Computed values

| crystal | space group | case | functional | remark | result |
|---|---|---|---|---|---|
| otherwise H-passivated Ge(001)-2×1 surface | - | reaction SiHCl3(g) → SiHCl2* + Cl* (dissociative adsorption; SiHCl2 goes to the Ge atom and Cl to the B atom) at the two atoms of one dimer (bare Ge and bare B), 2.56 nm² cell | r²SCAN+rVV10 | its electronic state is in doubt | product-state bond length of the newly formed Si–Ge bond 2.37 angstrom; product-state bond length of the newly formed Cl–B bond 1.84 angstrom |
| amorphous gallium-zinc oxide (5:1 Ga:Zn) | - | O atom (bonded to 2 Ga and 1 Zn; 2.51 Å from the defect) at an O vacancy (charge +2; the missing O was bonded to 3 Ga; nearest metals Ga at 2.2 Å, Ga at 2.5 Å, Ga at 2.6 Å, Ga at 3.1 Å and Zn at 3.1 Å) | LAK on r²SCAN geometries | such values missed their lab check; a learned potential made the glass | ¹⁷O C_Q 6.31 MHz |
| amorphous In-Ga-Zn oxide (In:Ga:Zn = 2:1:3) | - | hydroxyl's O at interstitial H (charge +1) | r²SCAN ΔSCF | a learned potential made the glass; without the cell's charged background, about 0.2 eV higher per unit of positive charge; some sites include a lasting rearrangement of the glass | O 1s core-level shift (CLS) averaged over 29 sites and referenced to the mean O binding energy in the defect-free film 1.40 eV; XPS binding-energy shift of O 1s from the oxygen average in the defect-free film (lowest value among 29 sites) 0.53 eV; XPS binding-energy shift of O 1s from the oxygen average in the defect-free film (highest value among 29 sites) 2.23 eV; O 1s XPS binding energy shift from the oxygen average of the defect-free film, mean of the 8 sites coordinated to 2 In and 1 Zn 1.25 eV; average O 1s chemical shift for oxygen bonded to 3 In (3 sites, relative to the mean oxygen binding energy in the defect-free film) 1.58 eV; O 1s BE shift vs. the defect-free film's O mean (average of the 5 sites with 1 In, 1 Ga, and 1 Zn nearest neighbors) 1.66 eV |
| gallium substituting for hafnium near the interface of amorphous HfO<sub>2</sub> on amorphous InGaZnO<sub>4</sub> | - | 1.7 Å into the amorphous HfO2 from interface 2, at a site bonded to 6 O | HSE06 | one site in one model; involves a charge at which the stack's own anions bond to each other; this method missed its lab check | U_eff = E(q+1) + E(q−1) − 2E(q) at q = 0 -0.60 eV |
| Ga vacancy point defect near the junction of GaN(0001) and Al<sub>0.25</sub>Ga<sub>0.75</sub>N lattice-coherent with it in the plane | - | 3.6 Å into the GaN from interface 1, the Ga face, (0001), of GaN against Al0.25Ga0.75N, at a site bonded to 4 N | HSE06 | one site in one model; a broken-symmetry spin state; this method missed its lab check | U_eff = E(q+1) + E(q−1) − 2E(q) at q = 0 0.67 eV |
| nonpolar orthorhombic Pbcn polymorph of Hf<sub>0.5</sub>Zr<sub>0.5</sub>O<sub>2</sub> at cation fractions of 12.5% Al and 6.25% W | - | stress-free, one quasi-random Hf13Zr13Al4W2O64 cell | r²SCAN+rVV10 | not checked against measurements | energy relative to the polar orthorhombic Pca2_1 phase -4.4 meV per formula unit |
| aqueous equilibrium [Ce(H2PO4)2(H2O)6]⁺ + H2PO4⁻ ⇌ [Ce(H2PO4)3(H2O)6] | - | ligand, in any protonation state: phosphate | ωB97M-V/SMD//B3LYP-D4 with no outer waters | this method missed its lab check; the method's mean absolute error on like measurements is 9.3 log units | common logarithm of the equilibrium binding constant at 25 °C 3.9; ΔG° of reaction at 25 °C -22.5 kJ/mol |
| cubic gallium(III) phosphide | - | Sn substituting for P, charge +1, spin 1, about C3v symmetry, nucleus: P with 4 Ga at 2.34 to 2.36 Å, 3.9 Å from the atom with the most spin, mean of 3 alike | PBEsol on HSE06 geometries | the ground state is unsure | net unpaired spin inside the atomic Voronoi polyhedron 0.020 electrons |
| amorphous HfO<sub>2</sub> with 6.7 OH groups/nm² | - | N atom (in C6H17HfN2O; bonded to 2 C and Hf; one of 2 alike) of the adsorbed product of the step O-Hf(NEtMe)3* + H2O → O-Hf(NEtMe)2(OH)* + HNEtMe (earlier: Hf(NEtMe)4 binds at O-H and loses NEtMe as HNEtMe), coverage 0.84 per nm² | r²SCAN ΔSCF on r²SCAN+rVV10 geometries | not checked against measurements; one small patch, and a learned potential made the glass; the product may have lower forms | N 1s core-electron binding energy (CEBE) relative to that of N with 2 C and one Hf as bonded neighbors in the free TEMAH molecule -1.06 eV; initial-state N 1s binding energy shift with respect to N bound to 2 C and Hf in gaseous TEMAH -0.26 eV; ΔBE_final-state(N 1s) relative to N bonded to 2 C and Hf in TEMAHf(g) -0.80 eV |
| ZrC (zirconium monocarbide) | Fm-3m, cubic | O at a vacancy trap on the C sublattice, O next to 6 Zr | r²SCAN+rVV10 on rescaled r²SCAN geometries | not checked against measurements | E<sub>b</sub> of interstitial O to the vacancy (no ZPE, E<sub>b</sub> > 0 for attraction) 4.66 eV; O–vacancy binding energy (relative to interstitial O, positive for attraction, with r2SCAN ZPE correction) 4.66 eV |
| Ir (iridium) | Fm-3m, cubic | freestanding (111) thin film (t = 3.11 nm), 14 atomic layers, with 7.8 F atoms/nm² adsorbed in an ordered layer on the top face, 300 K, current along [10-1] | r2SCAN | not checked against measurements | conductance per unit width in the ballistic limit (Fermi energy shifted by -0.2 eV) 58.8 G₀/nm; conductance per unit width in the ballistic limit (Fermi energy shifted by -0.1 eV) 58.9 G₀/nm; conductance per unit width in the ballistic limit (Fermi energy shifted by +0.1 eV) 58.7 G₀/nm; conductance per unit width in the ballistic limit (Fermi energy shifted by +0.2 eV) 57.2 G₀/nm |
| missing O atom with 2 H atoms added, near the boundary of amorphous Hf<sub>0.5</sub>Zr<sub>0.5</sub>O<sub>2</sub> on amorphous SiO<sub>2</sub> | - | 1.2 Å into the amorphous Hf0.5Zr0.5O2 from interface 1 | HSE06 | one site in one model; a nearby site is lower; a lower state of another sort isn't counted; a lower structure may be missing; the passivant doesn't stay bonded at the defect; its depth differs with its charge; not checked against measurements | E<sub>B</sub> (bound if positive) relative to 2 separate interstitial H atoms at 4.5 Å in a-Hf<sub>0.5</sub>Zr<sub>0.5</sub>O<sub>2</sub>, for E<sub>F</sub> = E<sub>VBM</sub>(a-Hf<sub>0.5</sub>Zr<sub>0.5</sub>O<sub>2</sub>) -2.17 eV |
| Mg<sub>3</sub>CdTe<sub>4</sub> | P-43m, cubic | P substituting for Mg, an ordered alloy, with the pure elements as reservoirs | r²SCAN+rVV10 with HSE06 band edges | not checked against measurements | formation energy ΔE<sub>f</sub> with the Fermi level at the center of the bandgap 4.12 eV; equilibrium charge state for a mid-gap Fermi level 1 e |
| CH<sub>3</sub>CHOH on Rh(111) in the presence of preadsorbed Cp (1.9 × 10¹⁴ cm⁻²) | - | 1.57 nm² cell | r²SCAN+rVV10//rev-vdW-DF2 | the same calculation in rev-vdW-DF2 missed its lab check on clean surfaces; the slab's lower magnetic state isn't used; the clean surface's cell may differ in width | ΔE<sub>ads</sub> relative to the clean surface (positive = weaker adsorption) 0.15 eV |
| gaseous V(NtBu)F2 | - | name: (tert-butylimido)difluorovanadium | ωB97M-V//ωB97X-D3(BJ) | not checked against measurements | adiabatic EA 1.84 eV |
| HfZrO<sub>4</sub> (hafnium zirconate) | Pc, monoclinic | Ti–F complex (Ti<sub>Hf</sub>–F<sub>O</sub>), polar orthorhombic phase, Hf and Zr in alternate (001) planes, charge -1, spin 1, on the O site with 2 Hf and 1 Zr at a mean 2.11 Å, about C1 symmetry, nucleus: F with 1 Ti at 2.19 Å, 1 Hf at 2.23 Å, 1 Zr at 2.24 Å and 1 O at 2.47 Å, part of the defect, 2.19 Å from the atom with the most spin | DD-PBE0 on HSE06 geometries | - | ¹⁹F isotropic hfc constant -3.34 MHz; anisotropic hf coupling A<sub>aniso</sub> of ¹⁹F (A∥ = A<sub>iso</sub> + 2A_aniso) -3.22 MHz; net unpaired spin inside the atomic Voronoi polyhedron 0.034 electrons |